First-principles data

tetragonal Sr$_{4}$PbO$_{5}$ (strontium lead oxide) (space group I4)
functional: DFT (PBEsol)
lowest optical phonon at the zone centre (negative if imaginary): 70.63 cm⁻¹
mean electronic relative permittivity: 4.810
long-wavelength refractive index (mean over directions): 2.193
birefringence (extraordinary less ordinary index): 0.088

CV2 (space group P-3m1), +3% uniaxial strain along [0001]
functional: PET-OMat-S (machine-learned potential)
lowest optical phonon at the zone centre (negative if imaginary): 222.6 cm⁻¹

K2NiF4-type C2S, strained +4.5% in shear between [001] and [100]
functional: WC
lowest optical phonon at the zone centre (negative if imaginary): 201.9 cm⁻¹

rhombohedral Mg$_{2}$Cd$_{5}$STe$_{6}$ (space group R3m), ε$_{biax}$ = +2.4% in the (0001) plane
functional: DFT (r2SCAN)
lowest optical phonon at the zone centre (negative if imaginary): 18.02 cm⁻¹

trigonal Ta$_{2}$V$_{2}$CN$_{3}$ (space group P3m1)
functional: DFT (PBEsol)
lowest optical phonon at the zone centre (negative if imaginary): 116.0 cm⁻¹
resistivity from phonons at 300 K (in the basal plane): 18.16 μΩ cm
resistivity from phonons at 300 K (along c): 170.3 μΩ cm
electron-phonon coupling constant λ: 0.264
electrons' mean free path at 300 K: 6.160 nm

tetragonal Hf$_{2}$Ti$_{2}$GeSi (space group P4mm)
functional: DFT (r2SCAN)
lowest optical phonon at the zone centre (negative if imaginary): 103.5 cm⁻¹

stannite Cu2ZnGeSe4 (space group I-42m), +1.8% shear strain between [001] and [100]
functional: DFT (PBEsol)
lowest optical phonon at the zone centre (negative if imaginary): 59.24 cm⁻¹

trigonal AlB$_{3}$P$_{2}$As$_{2}$ (space group P3m1), under biaxial strain of +2% in the (0001) plane, other dimensions fixed
functional: DFT (PBEsol)
lowest optical phonon at the zone centre (negative if imaginary): 68.51 cm⁻¹

Cs2KRhH6 (space group No. 225)
functional: MACE-MPA-0 (machine-learned potential)
lowest optical phonon at the zone centre (negative if imaginary): 69.37 cm⁻¹

monoclinic iodine chloride (space group P2$_{1}$/c)
functional: BEEF-vdW
remark: doubtful: it relaxed to a cell whose proportions differ from the given one's by over 8%
lowest optical phonon at the zone centre (negative if imaginary): 20.94 cm⁻¹

tetragonal Pd$_{5}$SnAs (palladium tin arsenide) (space group P4/mmm)
functional: PET-MAD-S 1.6 (machine-learned potential)
lowest optical phonon at the zone centre (negative if imaginary): 80.22 cm⁻¹

GeHfO3 (space group P21/m)
functional: DFT (r2SCAN)
lowest optical phonon at the zone centre (negative if imaginary): 66.62 cm⁻¹